Simulation summary

Calculations on HfSnO4 (space group P-4m2) (at 3 GPa) with SevenNet-l3i5 (machine-learned potential) yield a V/N of 11.5 Å³ per atom.